Simulation summary

compound	case	theory	remark	result
free-standing (101) slab of tetragonal (P42/nmc) HfO2 with 6 cation layers	indexed on a 3.6 × 3.6 × 5.2 Å cell, bare, doped with 1 Al for Hf and 1 F for O per 45 Å² cell, dopants in the outermost cation layer	one-shot HSE06 on r2SCAN+rVV10 orbitals and geometries	not checked against measurements; the doped film is only metastable; the k-mesh can miss a band edge	E_vac − E_VBM at the surface closest to the dopants 8.02 eV; ionization energy at the surface far from the dopants 7.91 eV; EA (surface nearest the dopants) 2.01 eV; χ (surface far from the dopants) 1.90 eV; theoretical VBM–CBM gap (counting any surface states) 6.01 eV
a free-standing (100) film of 8 cation layers cut from α-PbO2-type (Pbcn) TiO2	indexed on a 4.5 × 5.5 × 4.9 Å cell, bare	r2SCAN+rVV10	not checked against measurements; the k-mesh can miss a band edge	E_vac − E_VBM averaged over both surfaces 8.14 eV; mean electron affinity of the two faces 5.11 eV; theoretical VBM–CBM gap (counting any surface states) 3.04 eV
a free-standing (011) film of 4 cation layers cut from polar orthorhombic (Pca21) Hf0.5Zr0.5O2	polar axis c, Hf and Zr in alternate planes, bare	r2SCAN+rVV10	not checked against measurements; it may have no barrier to the lower form; only metastable; the k-mesh can miss a band edge	ionization energy at the positive polar face 5.82 eV; ionization potential of the negatively polarized surface 6.32 eV; χ (P⁺ surface) 1.78 eV; electron affinity E_vac − E_C on the side with negative bound polarization charge 2.28 eV; theoretical VBM–CBM gap (counting any surface states) 4.04 eV
isolated ZnO(11-20) slab of 8 cation planes built from the P6_3mc wurtzite phase	clean surface	one-shot HSE06 on r2SCAN+rVV10 orbitals and geometries	not checked against measurements; the k-mesh can miss a band edge	E_vac − E_VBM averaged over both surfaces 7.31 eV; mean electron affinity of the two faces 4.46 eV; theoretical VBM–CBM gap (counting any surface states) 2.86 eV
a free-standing (100) film of 6 cation layers cut from polar orthorhombic (Pca21) ZrO2	polar axis c, at +3% biaxial strain, bare	one-shot HSE06 on r2SCAN+rVV10 orbitals and geometries	this method missed its lab check; it may have no barrier to the lower form; only metastable; the k-mesh can miss a band edge	ionisation energy I from bulk E_v at the face with higher E_vac 8.29 eV; bulk-referenced ionization potential on the side with the lower vacuum level 8.14 eV
unsupported 8-cation-layer slab model of the (10-10) surface of α-Al2O3 (corundum, R-3c)	clean slab, indexed to a 4.8 × 4.8 × 13.0 Å bulk cell	one-shot HSE06 on r2SCAN+rVV10 orbitals and geometries	this method missed its lab check; the k-mesh can miss a band edge	bulk-referenced ionization potential (average of the two surfaces) 8.75 eV
free-standing (101) slab of polar orthorhombic (Pca21) HfO2 with 8 cation layers	polar c axis, coverage of 3 HF per 36 Å² on each face	r2SCAN+rVV10	the same calculation in HSE06 missed its lab check; it may have no barrier to the lower form; sensitive to the arrangement of H; only metastable; the k-mesh can miss a band edge	IP (bulk VBM, P⁺ surface) 6.54 eV; ionization energy (IE) from the bulk VBM at the face with negative polarization charge 8.61 eV
free-standing SnO2(100) thin film (rutile, P42/mnm, 4 cation layers)	clean surface	r2SCAN+rVV10	the same calculation in HSE06 missed its lab check; the k-mesh can miss a band edge	bulk-referenced ionization potential (average of the two surfaces) 8.32 eV
a free-standing (110) film of 10 cation layers cut from rock salt (Fm-3m) MgO	2×2 cell, with 2 × (O replaced by 2 F) on each face per 50 Å² cell	one-shot HSE06 on r2SCAN+rVV10 orbitals and geometries	this method missed its lab check; the k-mesh can miss a band edge	bulk-referenced ionization potential (average of the two surfaces) 8.45 eV
a free-standing (110) film of 5 cation layers cut from cubic (fluorite, Fm-3m) CeO2	bare	HSE06 on r2SCAN+rVV10 geometries	not checked against measurements; the k-mesh can miss a band edge	E_vac − E_VBM averaged over both surfaces 5.57 eV; mean electron affinity of the two faces 2.58 eV; theoretical VBM–CBM gap (counting any surface states) 2.99 eV
isolated GaN(11-20) slab of 10 cation planes built from the P6_3mc wurtzite phase	H2O coverage of 4 per 29 Å² on each side	r2SCAN+rVV10	the same calculation in HSE06 missed its lab check; some molecules are loosely bound and turn easily; sensitive to the arrangement of H; the k-mesh can miss a band edge	bulk-referenced ionization potential (average of the two surfaces) 5.46 eV
free-standing GeO2(001) thin film (rutile, P42/mnm, 16 cation layers)	clean surface	r2SCAN+rVV10	not checked against measurements; the k-mesh can miss a band edge	E_vac − E_VBM averaged over both surfaces 7.16 eV; mean electron affinity of the two faces 5.74 eV; theoretical VBM–CBM gap (counting any surface states) 1.41 eV